- single F-for-O substitution in an amorphous InGaZnO4 model obtained by cooling at 3 K ps⁻¹, on the oxygen site formerly bound to gallium at 1.85 Å, zinc at 1.97 and 2.14 Å and indium at 2.21 Å: r2SCAN (remark: a learned potential made the glass; not checked against measurements; one site in one model; includes a lasting rearrangement of the glass) transition level below conduction band (+1/-1) -1.02 eV